HSE06 predicts that the complex formed by Be on a lattice site and O on a lattice site (Be(C)–O(C)) in cubic diamond (carbon) (charge state -1, total spin 1/2, point group approx. Cs) has a net spin on all the Be atoms of 0.00 electrons, a net spin on all the C atoms of 0.90 electrons and a net spin on all the O atoms of 0.10 electrons.
r2SCAN on HSE06 geometries predicts that the complex formed by Ga-site Be and Ga-site Si (Be(Ga)–Si(Ga)) in beta-gallia [C2/m, #12] (defect charge +1, electron spin 1/2, sites Ga (CN 4, ⟨Ga–O⟩ = 1.84 Å) and Ga (CN 4, ⟨Ga–O⟩ = 1.84 Å), point symmetry close to Cs) has a net spin on all the Be atoms of -0.01 electrons, a net spin on all the Ga atoms of -0.02 electrons, a net spin on all the O atoms of 1.03 electrons and a net spin on all the Si atoms of 0.00 electrons.